Task: estimate the GGA-PBE result for Si4Ge3 [C2/m].
Answer: mean distance from the Si site to its first shell of neighbours 2.914 Å